DFT results

TaW2Mo3N6 in P3m1, +0.75% biaxial strain in the (11-20) plane / PBEsol / lattice constant a: 2.962 Å / lattice constant c: 18.85 Å / density: 10.77 g/cm³ / mean distance to the nearest neighbour: 1.980 Å / shortest distance from Mo to its first shell of neighbours: 1.957 Å / longest distance from Mo to its first shell of neighbours: 2.057 Å
CdI2-type palladium ditelluride, 1.5 GPa / PBE / lattice constant a: 4.069 Å / lattice constant c: 5.119 Å / density: 8.181 g/cm³ / mean distance to the nearest neighbour: 2.719 Å / shortest distance from Pd to its first shell of neighbours: 2.719 Å / longest distance from Pd to its first shell of neighbours: 2.719 Å [measured: PdTe2 (CdI2 type (C6), P-3m1) at ambient pressure: a = 4.03, c = 5.12 Å; PdTe2 (CdI2 type, P-3m1) at ambient pressure: density = 8.29 g/cm³ (polycrystal)]